Computed values

DD-PBE0 on HSE06 geometries run on monoclinic ZrO2 (space group P21/c), La on Zr's site, charge +2, spin 3/2, about C1 symmetry, nucleus: Zr with 7 O at 2.03 to 2.33 Å, 5.72 Å from the atom with the most spin (remark: a lower, rearranged state exists; the isotropic part lacks core polarization) finished: anisotropic component (A∥ − A_iso)/2 of the ⁹¹Zr hyperfine tensor = -1.44 MHz